| compound | symmetry | system | theory | remark | result |
|---|---|---|---|---|---|
| Y3IrPdAl2Sn2 | Amm2 | - | r2SCAN | - | Pd quadrupolar coupling constant CQ (absolute value) 15.6 MHz; highest nuclear quadrupole resonance frequency of palladium 4.25 MHz |
| LuBiO4 | P2/c | holes | HSE06+SOC | - | Seebeck coefficient (1e+18 cm⁻³ doping, 300 K) 678 μV/K; Seebeck coefficient (1e+19 cm⁻³ doping, 300 K) 480 μV/K; Seebeck coefficient (1e+20 cm⁻³ doping, 300 K) 287 μV/K; Seebeck coefficient (1e+21 cm⁻³ doping, 300 K) 124 μV/K |
| KTP-type KSnO(PO4) | - | Sb_Sn, Wyck. 4a, frac. coords. 0.25 0.75 0.8, most defect-favoring growth limit | r²SCAN with HSE06 band edges | - | formation energy in the 0 charge state with the Fermi level at the valence band maximum 1.29 eV |
| KCl2F8 | I422, no. 97 | - | HSE06 | - | calculated VBM–CBM gap 0.18 eV |
| Zr2MnZn | P4/mmm, no. 123 | - | r²SCAN+SOC | - | Zr orbital moment for magnetization along the c axis -0.019 Bohr magnetons; Mn orbital moment for magnetization along the c axis 0.005 Bohr magnetons; μ_orb of Zr (spins ∥ a) -0.023 Bohr magnetons; μ_orb of Mn (spins ∥ a) -0.008 Bohr magnetons |
| HfAgAu4 | C2/m, no. 12 | - | r2SCAN | - | ηQ(Hf) 0.84 |
| ZnAu2F8 | P2_1/c, no. 14 | Au_i, under the most favorable growth conditions for the defect | r²SCAN with HSE06 band edges | further charges may be stable | formation energy in the +2 charge state with the Fermi level at the valence band maximum -0.98 eV; formation energy in the +1 charge state with the Fermi level at the valence band maximum -0.18 eV |
| SrZrIr2Al | I-4m2, no. 119 | 193Ir Mössbauer spectroscopy | r2SCAN | - | Ir quadrupole splitting 3.31 mm/s; zz component of the Ir electric-field-gradient tensor in its principal axis system 18.7 ×10²¹ V/m²; ηQ(Ir) 0.97 |